MACE-MPA-0 (machine-learned potential) run on copper zinc oxide (CuZnO2) (P3m1, trigonal) finished: c44 = 20.02 GPa, Voigt-Reuss-Hill Poisson ratio ν_VRH = 0.409, polycrystalline longitudinal sound velocity = 5.360 km/s, polycrystalline shear wave velocity = 2.102 km/s, Debye temperature derived from elastic moduli = 309.3 K
revPBE run on magnesium mercury zinc oxide (MgHgZnO3) (P3m1, trigonal) finished: c44 = 22.54 GPa